First-principles data

Compound & Space group & Method & Result \\
\hline
Ca4ClF7 & P-43m & DFT (PBEsol) & formation enthalpy -3.7 eV per atom \\
HfZrSn2S8 & C2/m & PW91 & harmonic mean of the directional hole effective masses 0.690 m_e \\